Simulation summary

SnGeSeTe (R3m) (+3% biaxial strain in the (0001) plane, other dimensions held) was studied in HSE06 hybrid DFT, where its theoretical E$_g$^dir equals 0.888 eV. Within DFT (PBEsol), SnIn$_2$AgAu$_2$ (P$\bar{4}$m2) (-1.5% biaxial strain in the (001) plane) is found to have a lowest ω$_{opt}$(Γ) (< 0 if imaginary) of 40.55 cm⁻¹.